According to GGA-PBE, Rh₂Ti₇B₁₀ in Cmmm has a shear modulus of 163.9 GPa and a modulus of elasticity in tension of 398 GPa. At the r²SCAN level, Cr₃B₄ in Immm shows a shear modulus of 207 GPa and a modulus of elasticity in tension of 481 GPa. According to r²SCAN, LaTa8N in I4mm has a shear modulus of 38 GPa and a modulus of elasticity in tension of 104 GPa. According to r2SCAN+rVV10, Bi₂LaO₄I in P4/mmm has a shear modulus of 39 GPa and a modulus of elasticity in tension of 98 GPa. At the r²SCAN level, Ir₂ScSi₂ in I4/mmm shows a shear modulus of 102 GPa and a modulus of elasticity in tension of 261 GPa. According to r2SCAN+rVV10, lithium metavanadate in P2₁/m has a shear modulus of 37 GPa and a modulus of elasticity in tension of 92.3 GPa. According to r²SCAN, PdPt2B2 in P63/mmc has a shear modulus of 47 GPa and a modulus of elasticity in tension of 132 GPa. According to r²SCAN, Al₄RhSrSi₂ in P4/mmm (spin-restricted) has a shear modulus of 59 GPa and a modulus of elasticity in tension of 147 GPa. According to r²SCAN, TiNiCuIn in F-43m has a shear modulus of 52 GPa and a modulus of elasticity in tension of 140 GPa. At the r²SCAN level, PtMg in P4/mmm shows a shear modulus of 67 GPa and a modulus of elasticity in tension of 172 GPa. According to GGA-PBE, Ni3Sn-type InSc₃ has a shear modulus of 39 GPa and a modulus of elasticity in tension of 97 GPa. At the r²SCAN level, Zn₃PtPdNa in P6̄m2 shows a shear modulus of 40 GPa and a modulus of elasticity in tension of 105 GPa. According to r2SCAN+rVV10, Au₃Nd₃Sb₄ in I4̄3d has a shear modulus of 45.1 GPa and a modulus of elasticity in tension of 115 GPa. At the r²SCAN level, In₃Ni₂CoTh₃ in P6̄2m (spin-restricted) shows a shear modulus of 33 GPa and a modulus of elasticity in tension of 91 GPa. At the r²SCAN level, AlBe₂U₆ in P6/mmm shows a shear modulus of 157 GPa and a modulus of elasticity in tension of 351 GPa. According to r²SCAN, Eu2BeSi3 in P6/mmm has a shear modulus of 62.9 GPa and a modulus of elasticity in tension of 146 GPa. According to r²SCAN, Sn₂CoZr₆ in P6̄2m has a shear modulus of 58 GPa and a modulus of elasticity in tension of 149 GPa. At the r²SCAN level, Ru₂CaB₂ in Fddd shows a shear modulus of 32 GPa and a modulus of elasticity in tension of 91 GPa. At the r2SCAN+U level, Cu4VSCl6 in F-43m shows a shear modulus of 13 GPa and a modulus of elasticity in tension of 36 GPa. According to r²SCAN, B2 RhMg has a shear modulus of 66 GPa and a modulus of elasticity in tension of 170 GPa. At the r²SCAN level, K₂OHBr in P2₁/m shows a shear modulus of 10 GPa and a modulus of elasticity in tension of 25 GPa. At the r²SCAN level, Gd5Au10Cd3In2 in I4/mmm shows a shear modulus of 18.4 GPa and a modulus of elasticity in tension of 52 GPa. At the r²SCAN level, Sn₂Pd₃Rh₃Ge in P6̄2m shows a shear modulus of 40 GPa and a modulus of elasticity in tension of 112 GPa. At the r2SCAN+rVV10 level, Cu₂LaTlO₄ in P4/mmm shows a shear modulus of 48 GPa and a modulus of elasticity in tension of 126 GPa.